Pd6InO8 in Fm-3m by DFT (r2SCAN) => elastic stiffness constant C11 207 GPa, elastic stiffness constant C12 139 GPa, elastic stiffness constant C44 40.0 GPa
Y4MgAg3 in Pmmm, No. 47 by DFT (r2SCAN) => elastic stiffness constant C11 90.8 GPa, elastic stiffness constant C12 50.0 GPa, elastic stiffness constant C13 48.6 GPa, elastic stiffness constant C22 101 GPa, elastic stiffness constant C23 35.2 GPa, elastic stiffness constant C33 105 GPa
Y2FeC4 in Ibam by DFT (r2SCAN) => elastic stiffness constant C44 55.7 GPa, elastic stiffness constant C55 75.3 GPa, elastic stiffness constant C66 44.4 GPa
RbHS3 in P21, No. 4 by r2SCAN+rVV10 => elastic stiffness constant C46 1.8 GPa
NbIr2 in I41/amd, No. 141 by DFT (r2SCAN) => elastic stiffness constant C11 487 GPa, elastic stiffness constant C12 239 GPa, elastic stiffness constant C13 212 GPa, elastic stiffness constant C33 483 GPa, elastic stiffness constant C44 144 GPa, elastic stiffness constant C66 190 GPa
strontium zirconate in R-3, No. 148 by DFT (r2SCAN) => elastic stiffness constant C11 237 GPa, elastic stiffness constant C12 123 GPa, elastic stiffness constant C13 72.0 GPa, elastic stiffness constant C33 159 GPa, elastic stiffness constant C44 48.5 GPa, elastic stiffness constant C14 7.7 GPa
Ba2AuIn3 in Cm, No. 8 by DFT (r2SCAN) => elastic stiffness constant C44 22.9 GPa, elastic stiffness constant C55 11.3 GPa, elastic stiffness constant C66 20.5 GPa, elastic stiffness constant C15 -0.5 GPa, elastic stiffness constant C25 2.6 GPa, elastic stiffness constant C35 -5.0 GPa
BaCaAu2Sb2 in P-3m1, No. 164 by r2SCAN+rVV10 => elastic stiffness constant C11 138 GPa, elastic stiffness constant C12 58.1 GPa, elastic stiffness constant C13 26.6 GPa, elastic stiffness constant C33 65.1 GPa, elastic stiffness constant C44 27.7 GPa, elastic stiffness constant C14 8.7 GPa
LaNb6Sn6 in P6/mmm, No. 191 by DFT (r2SCAN) => elastic stiffness constant C11 238 GPa, elastic stiffness constant C12 77.9 GPa, elastic stiffness constant C13 64.3 GPa, elastic stiffness constant C33 240 GPa, elastic stiffness constant C44 78.0 GPa
Ag3Zn2Al2 in P-1, No. 2 by DFT (r2SCAN) => elastic stiffness constant C44 52.3 GPa, elastic stiffness constant C55 32.7 GPa, elastic stiffness constant C66 26.0 GPa, elastic stiffness constant C14 -0.6 GPa, elastic stiffness constant C15 -0.2 GPa, elastic stiffness constant C16 -0.1 GPa
La3Mg2Sn4 in C2/m by DFT (r2SCAN) => elastic stiffness constant C11 75.0 GPa, elastic stiffness constant C12 50.9 GPa, elastic stiffness constant C13 21.8 GPa, elastic stiffness constant C22 105 GPa, elastic stiffness constant C23 30.8 GPa, elastic stiffness constant C33 115 GPa
Sr4Hf3SnO12 in P-1 by DFT (r2SCAN) => elastic stiffness constant C45 0.0 GPa, elastic stiffness constant C46 -0.4 GPa, elastic stiffness constant C56 0.5 GPa